Calculated properties

crystal & space group & system & method & remark & result \\
\hline
gas-phase ligand exchange Rh(EtCp)(chd) + AlH3 → RhH(chd) + AlH2(EtCp) & - & chd: 1,3-cyclohexadiene & PW6B95-D3(BJ)//ωB97X-D3(BJ) & not checked against measurements & TS enthalpy at 298 K relative to separated reactants (singlet pathway, step 1 of 2) 3.2 kJ mol⁻¹ \\
germanium (Ge) & Fd-3m & Bi_Ge at a Lomer edge dislocation, Burgers vector 1/2⟨110⟩, line along ⟨110⟩, glide plane (001), core structure: 5/7 ring, one defect per 16.1 Å of line & HSE06 on r²SCAN geometries & the same calculation in r2SCAN missed its lab check in Si; an electronic state is unsure; the crystal between the cell's cores is strongly sheared & binding energy to the dislocation in charge state +1 (positive = attractive) 0.70 eV \\
amorphous SiO₂ covered with Si-CH₃ at 4.1 per 100 Å² & - & one impact of a neutral 35 eV Ar atom, incident along the normal, on a line that passes 0.98 Å from H 1.2 Å above the top and 1.54 Å from H 1.4 Å above the top, slab at 0 K, at the moment of the greatest force on the projectile & RPBE on r²SCAN geometries & not checked against measurements; one trajectory, not a mean; a learned potential made the glass & potential energy referenced to the undisturbed surface and a distant projectile 11.70 eV \\
Be-doped rock-salt ZnO (1 Be replacing Zn in 16 formula units) & - & space group R3m, zero stress, pseudocubic axes with a ≤ b ≤ c & GGA-PBEsol & not checked against measurements & lattice constant a 4.259 Å; unit cell parameter b 4.259 Å; cell length c 4.259 Å; V per formula unit 19.32 Å3; max(abs(α − 90°), abs(β − 90°), abs(γ − 90°)) 0.3 ° \\
the gas-phase ligand exchange RhH2F4 + AlH3 → RhH3F3 + AlH2F & - & - & ωB97X-D3(BJ) & - & interatomic distance R(Al-F) of the newly created bond in the second product 1.66 Å; Mayer bond order between the newly bonded Al and F atoms in the second product 1.08; charge on the aluminum centre in the second product by Hirshfeld partitioning 0.61 e \\
bare α-Al2O3(0001) & - & Ti atom (bonded to 4 O, and to 3 O of the surface) of intact adsorbed Ti(OMe)4, coverage 0.73 per nm² & PBEsol ΔSCF on r²SCAN+rVV10 geometries & not checked against measurements; less sure, as electrons probably drifted into a level that the hole pulls down; less sure for a transition metal in a compound & core-level Ti 2p3/2 binding-energy shift (relative to Ti bonded to 4 O in gaseous Ti(OMe)4) 0.74 eV \\
Pt(111), with a quarter layer of O in fcc hollows (2×2) & - & recoil ejection of O from the surface, kick along the outward normal to the O atom, which has 3 O-Pt bonds to the surface and is outermost, 1.07 nm² cell at 0 K & RPBE on r²SCAN geometries & the same calculation in r2SCAN missed its lab check on differences between elements' cohesive energies & neutral O removal energy at frozen geometry 3.82 eV \\
gaseous InH2(OEt) & - & name: ethoxodihydridoindium & binary-encounter-Bethe (BEB) theory on G0W0 levels//ωB97X-D3(BJ) & not checked against measurements & electron-impact total ionization cross section (TICS) at 10 eV 0.0280 Å²; electron-impact total ionization cross section (TICS) at 12 eV 0.524 Å²; electron-impact total ionization cross section (TICS) at 15 eV 1.86 Å²; electron-impact total ionization cross section (TICS) at 20 eV 4.63 Å²; electron-impact total ionization cross section (TICS) at 30 eV 8.60 Å²; electron-impact total ionization cross section (TICS) at 50 eV 12.1 Å² \\
indium monophosphide (InP) & - & substitutional Ag impurity at the In site (Ag_In), total magnetization (μB): 1 for q = -1, 0 for q = -2 & DD-r²SCAN & such values missed their lab check & E_em for electron capture at q = -1 (vertical, if radiative) 0.65 eV; vertical defect-to-conduction-band transition energy, initial charge -2 0.89 eV; vertical photoluminescence energy for hole capture at charge -2 0.59 eV; E_opt (vertical), hole photoionization to the valence band from charge -1 0.83 eV \\
a free-standing (001) film of 6 cation layers cut from monoclinic (P21/c) HfO2 & - & 2×1 cell, bare, doped with 1 Ba for Hf and 1 O vacancy per 53 Å² cell, dopants in the outermost cation layer & r²SCAN+rVV10 & not checked against measurements; includes a lasting rearrangement of the host & solution energy per Ba, taking up rock-salt BaO and giving off monoclinic HfO₂ -1.876 eV per Ba; change in vacuum-level offset upon doping (face nearer the dopants minus far face) -1.85 eV \\
monoclinic (P21/c) ZrO2 with Ge on 3.12% of the cation sites and Ce on 3.12% of the cation sites & - & stress-free, one quasi-random Zr30GeCeO64 cell & r²SCAN+rVV10 & not checked against measurements & Hill-averaged bulk modulus 203 GPa; shear modulus (Voigt–Reuss–Hill average) 80 GPa \\
InGaZnO₄ in a low-density amorphous state at 5.53 g/cm³ & - & H atom (neighbours Zn at 1.63 Å (which has 3 O), In at 1.89 Å (5 O); nearest O at 2.70 and 2.74 Å) at an O vacancy holding one H (charge -1; as H on metal; the missing O was bonded to 3 In and 1 Zn; nearest metals Zn at 2.1 Å, In at 2.3 Å, In at 2.5 Å, In at 2.5 Å and In at 2.8 Å) & LAK on r²SCAN geometries & such values missed their lab check, which had only other elements; a learned potential made the glass; it may ionize in a larger cell; metals trap two of the electrons, and in HSE06 such forms are almost never as stable as charge +1 & NQCC C_Q for ²H 0.078 MHz; η (EFG) 0.19 \\